Computed values

- diamond cubic Si (Fd-3m), interstitial Hf, charge +2, spin 1, about C3v symmetry, nucleus: Si with 4 Si at 2.35 to 2.52 Å and 1 Hf at 2.78 Å, 2.78 Å from the atom with the most spin, mean of 3 alike: PBEsol on HSE06 geometries (remark: the ground state is unsure; the isotropic part lacks core polarization) isotropic hyperfine constant a(²⁹Si) 1.21 MHz, b(²⁹Si) (A∥ = a + 2b) -1.75 MHz